DFT results

Formula; Space group; Case; Method; Remark; Result
the gas-phase dissociation SeH(hmds) → Se(hmds) + H; -; hmds: bis(trimethylsilyl)amido; ωB97M-V//ωB97X-D3(BJ); not checked against measurements; bond dissociation energy at 0 K 2.80 eV
single Ga adatom on monolayer MoS2; -; -; r²SCAN+rVV10; "this method missed its lab check on metal adatoms; may depend on the cell and k-mesh"; adsorption energy from the free atom (negative if bound) -1.368 eV
monoclinic hafnium dioxide; P2_1/c; hafnium–oxygen divacancy (V_Hf–V_O), on the O site with 3 Hf neighbours at a mean 2.08 Å, net spin 2 μB at charge +2 and 1 μB at charge +1; HISS; this method missed its lab check; "transition level above valence band (+2/+1) 1.12 eV; transition level below conduction band (+2/+1) 5.45 eV"
amorphous SiO2 slab bearing 4.1 OH per square nanometer of surface; -; band of the O-H stretch of hydrogen-bonded OH bonded to Si (one mode per cell) at the reacting site after the step O-H* + O-HfI3* → (O)2HfI2* + HI (earlier: HfI4 binds at O-H and loses I as HI), 1.5 nm² cell; rev-vdW-DF2; "not checked against measurements; one small patch, and a learned potential made the glass; the product may have lower forms"; infrared intensity (per cell, field normal to the surface) 1.2 km/mol
monoclinic zirconium oxide; P2_1/c; selenium at the oxygen position, on the O site with 4 Zr neighbours at a mean 2.21 Å, net spin 1 μB at charge +5 and 0 μB at charge +4; HSE; "it has rearranged away from the named sites; one charge is never the lowest (negative U); an unsure charge correction"; "mass-weighted displacement ΔQ between the charge states (+5/+4) 2.27 amu^½ Å; largest displacement of an atom between the charge states (+5/+4) 0.14 Å"
the reaction Pt(CH2CHCH2)2(g) → Pt(s) + 7/4 CH2CCH2(g) + 3/4 CH4(g); -; -; ωB97M-V with measured sublimation enthalpies; this method missed its lab check; reaction enthalpy at 298 K 0.12 eV
IrSi (iridium monosilicide); Pnma; self-supporting film (orientation (100), thickness 1.94 nm), 21 atomic layers, both faces Si-terminated and cut 1.00 Å above the next Ir layer; PBEsol on rescaled r²SCAN geometries; -; density of states at the Fermi level 0.427 states/(eV atom)
a-HfO2-coated a-InGaZn4O7; -; "O atom (bonded to 2 Zn at 1.92 to 2.12 Å and 1 In at 2.12 Å; 5.1 Å from the defect's centre; 2.5 Å into the amorphous InGaZn4O7 from the interface) at N on O's site with added H (charge 0; 6.8 Å into the amorphous InGaZn4O7 from the interface) in a stack"; r²SCAN ΔSCF on HSE06 geometries; "atoms' shifts narrowly missed their lab check; one small model of the interface"; core-level O 1s binding-energy shift (relative to the mean line inside the amorphous InGaZn4O7 without the defect) -0.44 eV
elementary step (CH3)3CNH2* → (CH3)3CNH* + H* on Mo(110) precovered with 2.3 cyclopentadienyl groups per nm²; -; 1.75 nm² cell; RPBE//rev-vdW-DF2; the reactant is unbound in this method, so this means little; activation barrier from the adsorbed reactant 1.00 eV
the gas-phase ion-pair formation e⁻ + TeMe(OtBu) → TeMe⁻ + OtBu⁺ (rearranged) + e⁻; -; -; ωB97M-V//ωB97X-D3(BJ); not checked against measurements; thermochemical threshold energy at 0 K 6.36 eV
Ru (ruthenium metal); P6_3/mmc; W_Ru-C_i pair, 96-site supercell, 2.07 Å apart, sharing 4 host neighbours, C beside 5 Ru; RPBE on rescaled r²SCAN geometries; not checked against measurements; binding energy (positive if they attract) 0.129 eV
wurtzite GaN; P63mc; As on N's site next to B on Ga's site, charge +2, C1 symmetry, local vibrational mode: the 3rd highest of 8, mostly of atoms other than the defect's B; HSE06 at r²SCAN's lattice; may lie within the host's longitudinal optical band; harmonic wavenumber 785 cm-1